Calculated properties

Compound  Symmetry  Theory  Wavenumber of the lowest-lying optical phonon at the Brillouin zone centre (negative if imaginary) [cm^-1]
Ru3 W1  I4/mmm, No. 139  DFT (PBEsol)  121.6